DFT results

- amorphous InGaZnO$_4$ with a low mass density of 5.24 g cm⁻³, O atom (bonded to 4 In; 2.92 Å from the defect) at an O vacancy (charge +2; the missing O was bonded to 2 In and 1 Ga; nearest metals In at 2.4 Å, Ga at 2.5 Å, In at 2.6 Å, Ga at 3.2 Å and In at 3.4 Å): r2SCAN (remark: such values missed their lab check; a learned potential made the glass) NQCC C_Q for ¹⁷O -2.65 MHz, electric-field-gradient (EFG) asymmetry η 0.80